First-principles data

Calculations on Cs$_4$HF$_3$ (Pm$\bar{3}$m) with PBEsol yield a static dielectric constant κ of 10.

With PBEsol, we obtain for Ca2PBr (R-3m) a static dielectric constant κ of 13.

Calculations on ScAl$_2$N$_3$ (I$\bar{4}$m2) with PBEsol yield a static dielectric constant κ of 10.

With PBE, we obtain for Na$_8$S$_3$O (Pm$\bar{3}$m) a static dielectric constant κ of 9.

With PBEsol, we obtain for YNiSb (F-43m) (at 1.5 GPa) a static dielectric constant κ of 21.

With PBEsol, we obtain for ScAlAs$_2$ (P3m1) a static dielectric constant κ of 13.

With PBEsol, we obtain for B3 BeTe (external pressure of 6 GPa) a static dielectric constant κ of 8.

Calculations on KInSe$_2$ (I4/mcm) with PBEsol yield a static dielectric constant κ of 10.